When C₁₁H₈O₃ [P-1] is calculated with r2SCAN+rVV10, the heat of formation is -0.22 eV/atom. When CsTl2InF6 [R-3m] is calculated with DFT-r2SCAN, the energy offset between the first and second valence bands is 0.00 eV. When Ba₂PdSn [R3m] is calculated with r2SCAN+rVV10, the reflectance (λ = 450 nm) is 31 %, the reflectance (λ = 550 nm) is 46 %, the reflectance (λ = 633 nm) is 49 % and the reflectance (λ = 650 nm) is 50 %. When AlNi₁₄Ta [P4/mmm] is calculated with DFT-r2SCAN, the density of states at the Fermi energy including spin-orbit interaction is 1.03 per eV per atom and the E_coh with spin-orbit coupling is 4.85 eV/atom. We ran DFT-r2SCAN on Ir₂PtV [P4/mmm] and found that its Fermi-level DOS projected onto V 3d orbitals (per eV per V atom) is 1.22, its Fermi-level DOS projected onto Ir 5d orbitals (per eV per Ir atom) is 0.52 and its Fermi-level DOS projected onto Pt 5d orbitals (per eV per Pt atom) is 0.32. When CsHgNaSe [P4/nmm] is calculated with r2SCAN+rVV10, the nearest-neighbour bond length d(Na–Se) is 2.91 Å, the smallest mercury–mercury separation d_min is 3.40 Å and the nearest-neighbour bond length d(Cs–Se) is 3.62 Å. We ran DFT-r2SCAN on Ge₃SSe₂ [C2/m] and found that its density ρ is 5.28 g cm⁻³. We ran DFT-r2SCAN on AgBa₂Ge₃Zn₄ [P-4m2] and found that its number of 4s electrons per germanium atom in filled states is 1.7, its germanium 4s band centre (filled states only, Fermi level at zero) is -8.46 eV, its number of 4p electrons per germanium atom in filled states is 4.0 and its germanium 4p band centre (filled states only, Fermi level at zero) is -2.53 eV. We ran DFT-r2SCAN on MgSr₆Zn₅ [Cmmm] and found that its ⟨V_Bader⟩(Sr) is 22.7 Å^3, its ⟨V_Bader⟩(Mg) is 35.8 Å^3 and its ⟨V_Bader⟩(Zn) is 38.6 Å^3. When CLa₂Sb₂Sc₂ [I4/mmm] is calculated with DFT-r2SCAN, the product of resistivity and electron mean free path along the least favourable axis is 29.8 ×10⁻¹⁶ Ω m² and the current spin polarisation P is 10 %. We ran DFT-r2SCAN on CRu₂SiY [Cmcm] (remark: metallic, and in good metals electrons carry most of the heat) and found that its B/G ratio is 2.32, its longitudinal elastic wave velocity (v_l) is 6.46 km s⁻¹, its transverse wave speed c_T is 3.38 km s⁻¹, its average sound velocity is 3.78 km s⁻¹, its Debye temp. is 457 K and its κ_min is 1.2 W m-1 K-1. We ran r2SCAN+rVV10 on Br₅CdCs₃ [I4/mcm] and found that its CBM effective mass is 0.51 m_0. When V2Ru3Si2 [R3m] is calculated with DFT-r2SCAN, the Bader partial charge averaged over V sites is 1.22 e, the Bader partial charge averaged over Ru sites is -0.97 e and the Bader partial charge averaged over Si sites is 0.24 e. We ran r2SCAN+U shifted to the HSE06 gap on AlCr₂O₇Sr₂Y [Ima2] and found that its zero-frequency electronic refractive index is 2.04, its electronic dielectric constant is 4.16, its RI at 589 nm is 2.13, its zero-frequency electronic birefringence Δn(0) is 0.108, its birefringence Δn at 589 nm is 0.182 and its Abbe number (ν_d) is 14. We ran DFT-r2SCAN on CaCu₂La₂O₆ [I4/mmm] and found that its Bader partial charge averaged over Ca sites is 1.57 e, its Bader partial charge averaged over La sites is 2.11 e, its Bader partial charge averaged over Cu sites is 1.07 e and its Bader partial charge averaged over O sites is -1.32 e. We ran DFT-r2SCAN on GePt₂Sc [Cmcm] and found that its ⟨V_Bader⟩(Sc) is 10.3 Å^3, its ⟨V_Bader⟩(Pt) is 21.3 Å^3 and its ⟨V_Bader⟩(Ge) is 13.7 Å^3.